DFT results

Calculations on MgNiP2O7 [P1] with derived from Berry phases under strain for piezoelectricity (r2SCAN+U, with HSE06's ε∞) yield a clamped piezoelectric film sensing FoM of 11.3 GV/m.